[DFT (PBEsol)] MnPdNi [P-6m2]: computed band gap = 0.00 eV
[HSE06 hybrid DFT] NiCu2Sn4 [C2/m], (001) surface, 10.3 Å film: density of states within about 0.2 eV of the Fermi level = 0.301 states/eV per atom
[PET-OMat-S (machine-learned potential)] CoPt₃Ni₂ [Cmmm], (010) slab, film thickness 5.7 Å: surface energy = 2.21 J/m2
[r²SCAN+rVV10] MnS6F2 [C2/m] (remark: not the ground state): largest spin moment on one atom = 4.394 μB
[vdW-DF-C09] BaIrRhO₆ [P312], neutral oxygen self-interstitial, 27-atom supercell, referenced to the pure elements (remark: doubtful: it includes the strain energy of another functional's geometry): formation energy = 0.37 eV
[r2SCAN meta-GGA] Ba2InGa3O8 [R-3m] (remark: doubtful: the cell and its end members may not have kept one structure): energy of mixing from BaIn2O4 and BaGa2O4 in the Fd-3m structure = -1.302 meV/atom
[optPBE-vdW] CuZn3Ga [Cmcm], (010) surface, 11.5 Å film (remark: doubtful): density of states within about 0.2 eV of the Fermi level = 0.339 states/eV per atom
[r2SCAN meta-GGA] MgTi₄N₅ [Immm], neutral nitrogen vacancy (site 2 of 3), 50-atom host supercell: density of states within about 0.4 eV of the Fermi level = 0.320 states/eV per atom
[MACE-MPA-0 (machine-learned potential)] RhSbS [P2₁3]: volume = 18.9 Å³/atom
[rVV10] InGaSTe [R3m], isolated sheet, 3-layer stack (remark: doubtful): electron affinity = 5.80 eV
[MACE-MPA-0 (machine-learned potential)] Mg₃Pd₃Ga₂ [Cmcm]: formation energy = -0.59 eV/atom
[r2SCAN meta-GGA] Zr₃Co₂RhCu₃Si₆ [F222]: mean distance from Co to its 8 nearest neighbours = 2.462 Å